Q: What does r2SCAN give for the Sc_Ta defect in TaCo₂Cu [P4/mmm, No. 123] (substituted fraction x = 1/8)?
A: The unit-cell parameter a is 3.787 Å, the lattice constant c is 3.369 Å, the mean distance between the dopant and its 12 nearest neighbours is 2.615 Å and the change in average atomic volume is 0.298 %.

Task: estimate the HISS result for Sr substituting for Rb in RbEuAsS3 [P21/c] (1 in 4).
Answer: theoretical HOMO-LUMO energy gap ΔEHL 1.551 eV, total spin magnetic moment of the cell 27 μB and maximum site-projected spin moment 6.944 μB

Task: estimate the CAM-B3LYP+SOC result for Ga₁₆Al₈As₄BiSb₁₉ [P3m1, No. 156].
Answer: theoretical largest spacing between adjacent energy levels near the Fermi level 1.977 eV and theoretical HOMO-LUMO energy gap ΔEHL 1.977 eV

Task: estimate the PET-OMat-S (machine-learned potential) result for Sc₃RhAu₂ [P4/mmm, No. 123].
Answer: arithmetic mean of the Voigt and Reuss shear moduli 39.99 GPa, Hill-averaged Young's modulus 107.4 GPa, elastic tensor component C11 151.5 GPa, elastic tensor component C12 98.70 GPa, elastic tensor component C13 93.55 GPa and elastic tensor component C33 151.6 GPa

Q: What does PBEsol give for the V_Ga[0] defect (site 1 of 3) in La₂IrAu₃Ga₄ [P-4m2, No. 115] (30-site supercell)?
A: The DOS near EF (about ±0.4 eV) is 0.606 states/eV per atom.

Q: What does PBEsol give for BaSrCa₂Sb₂O [I4mm, No. 107]?
A: The me* is 0.14 m_0.

Q: What does r2SCAN give for the Ag_Cu defect in ScCuHfSe₄ [Imma, No. 74] (substituted fraction x = 1/4)?
A: The unit-cell parameter a is 7.744 Å, the unit-cell edge length b is 7.770 Å, the lattice constant c is 10.98 Å, the mean distance between the dopant and its 4 nearest neighbours is 2.567 Å and the change in average atomic volume is 2.207 %.

Task: estimate the LDA result for Ti₂CoIn (100) [C2/m, No. 12] (12.3 Å thick).
Answer: DOS near EF (about ±0.2 eV) 0.909 states/eV per atom

Q: What does PET-MAD-S 1.6 (machine-learned potential) give for Ti₂Ag [I4/mmm, No. 139]?
A: The volume per atom is 17.1 A^3/atom.

Task: estimate the PET-MAD-S 1.6 (machine-learned potential) result for a neutral Zn-on-W antisite in HfWZn4 [F-43m] (24-atom cell, from the pure elements).
Answer: defect formation energy -0.69 eV

Q: What does HSE06 give for the V_Al[0] defect in Rh₃Zn₂Al [Cmmm, No. 65] (36-site supercell)?
A: The DOS near EF (about ±0.4 eV) is 0.340 states/eV per atom.

Q: What does HSE06 give for Y₃ZnGa₂ (110) [P4/mmm, No. 123] (7.4 Å thick) (remark: doubtful: it includes the strain energy of another functional's geometry)?
A: The specific surface energy is 1.14 J/m².

Task: estimate the HSE06 result for Ag₄SnSb (101) [P4/mmm, No. 123] (13.6 Å thick).
Answer: theoretical VBM–CBM gap 0.00 eV

Task: estimate the r2SCAN result for the (010) surface of Mn2GeO4 [Pbam] (4.6 Å film) (remark: not the ground state).
Answer: IP 3.90 eV

Q: What does MS1 give for MgSc₂Fe (110) [P4/mmm, No. 123] (11.0 Å thick)?
A: The vacuum work function is 3.59 eV.

Task: estimate the SCAN+rVV10 result for the V_O[0] defect (3-fold site) in CuSO₃ [C2/m, No. 12] (relative to the pure elements, supercell of 30 atoms) (remark: doubtful: it includes the strain energy of another functional's geometry).
Answer: defect formation energy 3.03 eV